Crystal; Symmetry; Functional; Result
monoclinic ordered BiI0.5Br0.5; #12; r2SCAN+D3(BJ); "average distance from I to its 2 nearest neighbors 3.110 angstrom; average distance from Br to its 2 nearest neighbors 2.929 angstrom"
orthorhombic BeIBr; #46; PBE+D3(BJ); average distance from I to its 2 nearest neighbors 2.409 angstrom
monoclinic ICl3F12; #8; rev-vdW-DF2; "average distance from I to its 2 nearest neighbors 1.937 angstrom; average distance from Cl to its 2 nearest neighbors 1.683 angstrom"
orthorhombic Bi2S2ICl; #31; r2SCAN+D3(BJ); average distance from I to its 2 nearest neighbors 3.197 angstrom
orthorhombic Cs2PbSnI4Br2; #47; DFT (PBEsol); average distance from I to its 2 nearest neighbors 3.053 angstrom